DFT results

Formula	Theory	Remark	Result
melt-quenched amorphous Al0.39Si0.39La0.22OxNy (N/(N+O) = 0.34)	HSE	a learned potential made the glass	computed E_g including tail states 4.167 eV
amorphous Si42Al38Y20 oxide	HSE	a learned potential made the glass	computed E_g including tail states 5.601 eV
amorphous Al66Si23Ta11 oxide	HSE	a learned potential made the glass	computed E_g including tail states 5.162 eV
amorphous Si79Sc11Ti10 oxide	HSE	a learned potential made the glass	computed E_g including tail states 4.968 eV
melt-quenched amorphous Si0.4La0.37Al0.23OxNy (N/(N+O) = 0.2)	HSE	a learned potential made the glass	computed E_g including tail states 4.330 eV
amorphous Al54Si23Sr23 oxide	r²SCAN	a learned potential made the glass	computed E_g including tail states 4.231 eV
silicon yttrium aluminum oxide glass (Y/(Si+Y+Al) = 0.14, Al/(Si+Y+Al) = 0.1)	HSE	a learned potential made the glass	computed E_g including tail states 6.049 eV
melt-quenched amorphous La0.37Si0.36Sc0.27OxNy (N/(N+O) = 0.31)	HSE	a learned potential made the glass	computed E_g including tail states 3.965 eV
amorphous Si3N4	HSE	a learned potential made the glass	computed gap including band-tail states 4.21 eV
melt-quenched amorphous Si0.78Sr0.22OxNy (N/(N+O) = 0.18)	HSE	a learned potential made the glass	computed E_g including tail states 4.579 eV